{"formula": "NiAs-type NiS(101̄0) surface", "case": "thickness t = 8.8 Å", "xc": "PBE", "remark": "doubtful: it includes the strain energy of another functional's geometry", "γ_surf [J/m^2]": 0.42}
{"formula": "Cs₂KRbS₆(010) surface", "sg": "Cm", "case": "thickness t = 7.6 Å", "xc": "LDA", "remark": "doubtful: it includes the strain energy of another functional's geometry", "γ_surf [J/m^2]": 0.30}
{"formula": "AuCu3-type ScIn₃(111) surface", "case": "thickness t = 10.3 Å", "xc": "PBE", "remark": "doubtful: it includes the strain energy of another functional's geometry", "γ_surf [J/m^2]": 0.48}
{"formula": "FeTeS(010) surface", "sg": "P2₁/c", "case": "thickness t = 8.9 Å", "xc": "MACE-MPA-0 (machine-learned potential)", "γ_surf [J/m^2]": 0.29}
{"formula": "corundum-type In₂O₃(101̄1) surface", "case": "thickness t = 9.2 Å", "xc": "PET-OMAD-S+D3(BJ) (machine-learned potential)", "γ_surf [J/m^2]": 1.93}
{"formula": "wurtzite CdO(112̄0) surface", "case": "thickness t = 7.3 Å", "lab value": "CdO (Fm-3m): mean surface energy = 0.5 J/m² (rough surface enthalpy from heat of dissolution of powder, heat of solution calorimetry)", "xc": "PBEsol", "γ_surf [J/m^2]": 0.85}
{"formula": "SnMgO₂(010) surface", "sg": "P2₁/m", "case": "thickness t = 5.3 Å", "xc": "r2SCAN", "remark": "doubtful: it includes the strain energy of another functional's geometry", "γ_surf [J/m^2]": 0.95}
{"formula": "Nb2WMo2", "sg": "R-3m", "case": "(0001) surface, 9.2 Å film", "xc": "r2SCAN", "remark": "doubtful: it includes the strain energy of another functional's geometry", "γ_surf [J/m^2]": 3.47}
{"formula": "CdHgSeTe(112̄0) surface", "sg": "P3m1", "case": "thickness t = 9.1 Å", "xc": "PBEsol+D3(BJ)", "remark": "doubtful: it includes the strain energy of another functional's geometry", "γ_surf [J/m^2]": 0.43}
{"formula": "Pd₄Se(001) surface", "sg": "P4̄2₁c", "case": "thickness t = 5.6 Å", "xc": "PET-OMAD-S (machine-learned potential)", "γ_surf [J/m^2]": 1.17}
{"formula": "scheelite ZrGeO₄(001) surface", "case": "thickness t = 10.5 Å", "xc": "PET-OMat-S+D3(BJ) (machine-learned potential)", "γ_surf [J/m^2]": 1.22}
{"formula": "ScTaB₂(100) surface", "sg": "Pmn2₁", "case": "thickness t = 7.8 Å", "xc": "PBE", "remark": "doubtful: it includes the strain energy of another functional's geometry", "γ_surf [J/m^2]": 2.68}
{"formula": "WTiC2", "sg": "R-3m", "case": "(11-20) surface, 6.1 Å film", "xc": "PBE", "remark": "doubtful: it includes the strain energy of another functional's geometry", "γ_surf [J/m^2]": 3.03}
{"formula": "Nb3Te4", "sg": "P63/m", "case": "(0001) surface, 9.0 Å film", "xc": "PBEsol", "γ_surf [J/m^2]": 1.02}
{"formula": "BaTe₃(100) surface", "sg": "P4̄2₁m", "case": "thickness t = 7.9 Å", "xc": "PBEsol", "γ_surf [J/m^2]": 0.24}
{"formula": "NiSi2", "sg": "Fm-3m", "case": "(110) surface, 9.5 Å film", "xc": "r2SCAN", "remark": "doubtful: it includes the strain energy of another functional's geometry", "γ_surf [J/m^2]": 1.27}
{"formula": "SiC(112̄0) surface", "sg": "P6̄m2", "case": "thickness t = 10.8 Å", "lab value": "SiC (hexagonal, P63mc): mean surface energy = 3 J/m²", "xc": "SCAN", "remark": "doubtful: it includes the strain energy of another functional's geometry", "γ_surf [J/m^2]": 2.04}
{"formula": "Rb₂SiF₆(110) surface", "sg": "Fm3̄m", "case": "thickness t = 9.1 Å", "xc": "PBE", "γ_surf [J/m^2]": 0.17}
{"formula": "wolframite-type NiWO₄(001) surface", "case": "thickness t = 7.4 Å", "xc": "PBE+U", "remark": "doubtful: it includes the strain energy of another functional's geometry", "γ_surf [J/m^2]": 1.24}
{"formula": "PbSi₂Ge₃(010) surface", "sg": "Imm2", "case": "thickness t = 18.4 Å", "xc": "AM05", "remark": "doubtful: it includes the strain energy of another functional's geometry", "γ_surf [J/m^2]": 0.98}
{"formula": "AuCuSn₂(101̄0) surface", "sg": "P3̄m1", "case": "thickness t = 7.3 Å", "xc": "PBEsol", "γ_surf [J/m^2]": 0.86}
{"formula": "SiGe5C6", "sg": "P31m", "case": "(10-10) surface, 9.5 Å film", "xc": "PBEsol", "γ_surf [J/m^2]": 1.03}
{"formula": "CdZnS₂(101̄0) surface", "sg": "P6₃mc", "case": "thickness t = 3.5 Å", "xc": "PBE", "γ_surf [J/m^2]": 0.24}
{"formula": "PdPtGeSi(100) surface", "sg": "Pmn2₁", "case": "thickness t = 7.1 Å", "xc": "rev-vdW-DF2", "remark": "doubtful: it includes the strain energy of another functional's geometry", "γ_surf [J/m^2]": 1.54}
{"formula": "HfZr₅N₆(010) surface", "sg": "C2/m", "case": "thickness t = 4.8 Å", "xc": "PBEsol", "γ_surf [J/m^2]": 2.95}
{"formula": "hexagonal Na₃Sb(0001) surface", "case": "thickness t = 9.5 Å", "xc": "WC", "remark": "doubtful: it includes the strain energy of another functional's geometry", "γ_surf [J/m^2]": 0.28}
{"formula": "cubic GaN(110) surface", "case": "thickness t = 9.5 Å", "xc": "MACE-MPA-0 (machine-learned potential)", "γ_surf [J/m^2]": 1.54}
{"formula": "AlN(101̄0) surface", "case": "thickness t = 8.1 Å", "xc": "PET-OMat-S (machine-learned potential)", "γ_surf [J/m^2]": 2.14}
{"formula": "cubic LaH₂(110) surface", "case": "thickness t = 9.9 Å", "xc": "r2SCAN+D4", "γ_surf [J/m^2]": 1.04}
{"formula": "BiAs", "sg": "R3m", "case": "(11-20) surface, 16.7 Å film", "xc": "PET-OMat-S (machine-learned potential)", "γ_surf [J/m^2]": 0.45}
{"formula": "BNbO₄(110) surface", "sg": "I4₁/amd", "case": "thickness t = 8.7 Å", "xc": "r2SCAN", "remark": "doubtful: it includes the strain energy of another functional's geometry", "γ_surf [J/m^2]": 1.52}
{"formula": "TaWMo(100) surface", "sg": "Fmm2", "case": "thickness t = 7.9 Å", "xc": "PET-OMat-S (machine-learned potential)", "γ_surf [J/m^2]": 3.38}